Computed values

CoRh<sub>2</sub>, slab model of the (0001) surface, about 13 Å thick ({111} on the underlying cubic axes), with Ir for the outermost Rh; DFT-LDA; work function φ: 5.89 eV